First-principles data

r²SCAN gives TiP3O9 (titanium(III) metaphosphate) in Cc (remark: the magnetic order is undecided) a magnetization M of 0.08 μ_B/atom. GGA-PBEsol gives Hg13La3 in Amm2 a magnetization M of 0.00 μ_B/atom. optB86b-vdW gives Ge2Se3 in P-3m1 a magnetization M of 0.00 μ_B/atom. r²SCAN gives Ag4Mo5O17 in P-1 a magnetization M of 0.00 μ_B/atom. GGA-PBEsol predicts that TiV2C in Cmcm has a magnetization M of 0.00 μ_B/atom. GGA-PBEsol predicts that Zr3Sc2N4 in P-3m1 (remark: the magnetic order is undecided) has a magnetization M of 0.04 μ_B/atom. r²SCAN+rVV10 predicts that AlInCu2Te4 in I-4 has a magnetization M of 0.00 μ_B/atom. r²SCAN gives GaY3C in Pm-3m a magnetization M of 0.00 μ_B/atom. r²SCAN predicts that Pt8Pd in I4/mmm (remark: the magnetic order is undecided) has a magnetization M of 0.34 μ_B/atom. r²SCAN gives AgCaSb in Pnma a magnetization M of 0.00 μ_B/atom. r²SCAN predicts that BiIn2Te in R-3m has a magnetization M of 0.00 μ_B/atom. r²SCAN+rVV10 gives RbSO2F (rubidium fluorosulfite) in P21/m a magnetization M of 0.00 μ_B/atom.